{"formula": "CuPt-ordered GaP0.5As0.5", "sg": "No. 160", "case": "(11-20) facet, 7.8-Å-thick slab", "xc": "LDA", "surface energy [J/m²]": 0.86}